tetragonal Pd4Nb5Si4 (space group I4/m, no. 87) was studied in r2SCAN, where its electronic density of states at the Fermi level N(EF) equals 0.68 per eV per atom.
Within r2SCAN+rVV10 shifted to the HSE06 gap, monoclinic C5H9N3O2 (space group P21/c, no. 14) is found to have a direct absorption edge (α = 1 μm⁻¹) of 5.69 eV, a calculated absorption onset energy minus bandgap of 0.04 eV, a direct absorption edge (α = 10 μm⁻¹) of 5.75 eV, an absorption coefficient at 589 nm from direct transitions of 0.00 per μm and a photovoltaic efficiency limit of a 0.5 μm film from direct optical transitions of 0.0 %.
Within r2SCAN+U, tetragonal IrMnSr2O6 (space group I4/m, no. 87) is found to have an orbital-resolved DOS at EF for Sr 4d (eV⁻¹ per Sr atom) of 0.062, an orbital-resolved DOS at EF for Mn 3d (eV⁻¹ per Mn atom) of 0.083, an orbital-resolved DOS at EF for Ir 5d (eV⁻¹ per Ir atom) of 2.14 and an orbital-resolved DOS at EF for O 2p (eV⁻¹ per O atom) of 0.28.
rhombohedral GaScNa2Br6 (space group R3, no. 146) was studied in r2SCAN+rVV10, where its m*_DOS (electrons) equals 5.3 m₀, its NC (300 K) equals 3e+20 per cm³, its energy of the next conduction band above the lowest one equals 0.05 eV, its hole mass equals 2.7 m₀, its DOS effective mass m*_DOS (holes) equals 4.1 m₀ and its effective DOS Nv (T = 300 K) equals 2.1e+20 per cm³.
Within r2SCAN+U+rVV10, rhombohedral manganese dioxide (MnO2) (space group R-3m, no. 166) is found to have a heat of formation of -1.8 eV per atom. In the lab, MnO2 (phase not stated) shows a formation enthalpy of -525 kJ/mol.
LaMg4Pd2 (space group P42/mnm) was studied in r2SCAN, where its perceptual lightness L* equals 84, its color coordinate a* equals -1, its CIE b* equals 6 and its chroma in the CIE L*a*b* colour space equals 6.
Within r2SCAN, Sc3Fe7Al2 (space group R-3m) is found to have a mean Bader effective charge QB of Sc of 1.48 e, a mean Bader effective charge QB of Fe of -0.87 e and a mean Bader effective charge QB of Al of 0.81 e.
Within r2SCAN, LaPd2Au4 (space group I4/mmm) is found to have a shear modulus μ of 35.4 GPa, a Young's modulus of elasticity of 97.3 GPa, a ν of 0.38, a mass density of 14.1 g/cm^3, a hydrostatic bulk modulus of 130 GPa and a universal anisotropic index of 0.89.